Simulation summary

We ran LAK with a full core hole on r2SCAN geometries on an O atom (neighbours Ga at 1.88 Å (which has 4 O), In at 2.22 Å (6 O), In at 2.23 Å (6 O), In at 2.35 Å (6 O)) in amorphous InGaZnO_x (In/Ga/Zn molar ratio 3/2/1) (no defects, quench #1, broadening = 1 eV, energy calibrated to expt. ZnO peak) (remark: not checked against measurements; a learned potential made the glass) and found that its O K-edge absorption intensity at the top of peak 1 of 2 (as a cross section) is 1.31 Mb and its oxygen K-edge photoabsorption cross section at peak 2 of 2 is 0.72 Mb.